Simulation summary

monoclinic ZrO₂ (space group P2₁/c), Ti interstitial (Tiᵢ)
functional: DD-RSH-CAM
charge-state transition level (1-/2-) referenced to the VBM: 5.87 eV
charge-state transition level (1-/2-) under the CBM: 0.40 eV

K2NiF4-type Ca2SiO4 (space group I4/mmm), Ca vacancy
functional: r2SCAN with HSE06 band edges
free-to-bound emission linewidth at room temperature (electron capture in charge state -1): 0.76 eV

Y3ZrN4 (space group Cmmm), (201) surface, ending in Y3ZrN4 over Y3ZrN4
functional: r²SCAN
average surface stress (fxx + fyy)/2 (positive in tension): 2.5 N/m

(001)-oriented AgInP₂O₇ surface (space group P2₁/c), a half layer of In termination above Ag, O, 2 O, 2 O, O, O, P, P, P, P, O, O, 2 O, 2 O, O, Ag, 2 In and Ag
functional: r²SCAN
occupied surface-state energy relative to the VBM: 0.52 eV
average surface stress (fxx + fyy)/2 (positive in tension): -0.6 N/m

BaLa2Te4 (space group Cmcm), (001) surface, ending in half a plane of BaTe over Te
functional: r2SCAN+rVV10
shift of the outer Te atoms toward the vacuum, relative to the slab midplane: 0.14 angstrom
shift of the outer Ba atoms toward the vacuum, relative to the slab midplane: -0.62 angstrom

(001)-oriented AgIn₃P₂Te₂ surface (space group P4̄m2), a half layer of Ag termination above Te, from the bulk band edges
functional: r2SCAN+rVV10
ionization potential (IP): 4.78 eV

HfO₂ (space group Pca2₁), Mg-Sc pair (Mg_Hf–Sc_Hf)
functional: HSE06
remark: the host may rearrange around Mg_Hf–Sc_Hf(+1); the host may rearrange around Mg_Hf(+1)
complex binding energy for (Mg_Hf–Sc_Hf) (q = +1) formed from Mg_Hf (q = +1) + Sc_Hf (q = 0) (positive if bound): 0.71 eV

cubic CeO₂, O vacancy (V_O), growth conditions giving the lowest defect formation energy
functional: r2SCAN with HSE06 band edges
remark: further charges may be stable
defect formation energy ΔHD,q (q = +2, EF = EV): -5.24 eV
defect formation energy ΔHD,q (q = +1, EF = EV): -2.26 eV

In₂AlAs₃ (space group I4̄m2), antisite As on the Al sublattice (As_Al), growth conditions giving the lowest defect formation energy
functional: r2SCAN+rVV10 with HSE06 band edges
defect formation energy ΔHD,q (q = +2, EF = EV): 0.60 eV
defect formation energy ΔHD,q (q = +1, EF = EV): 0.70 eV
defect formation energy ΔHD,q (q = 0, EF = EV): 1.22 eV
defect formation energy ΔHD,q (q = -1, EF = EV): 2.80 eV

YAlTeO₆ (space group P3̄1c), Mg replacing Y (Mg_Y)
functional: HSE06
remark: further charges may be stable
charge-state transition level (1+/0) referenced to the VBM: 0.34 eV
charge-state transition level (1+/0) under the CBM: 5.30 eV
charge-state transition level (0/1-) referenced to the VBM: 0.93 eV
charge-state transition level (0/1-) under the CBM: 4.71 eV

Y₃Cu₄Si₄ (space group Immm)
functional: r²SCAN
volume: 16.7 Å³ per atom

In2O3, Au migration by the interstitial mechanism, bixbyite, charge +1
functional: r²SCAN
remark: this method missed its lab check
3D migration barrier: 0.99 eV